Within r²SCANh, GaSiAs (P41212) is found to have a theoretical bandgap energy of 2.0 eV.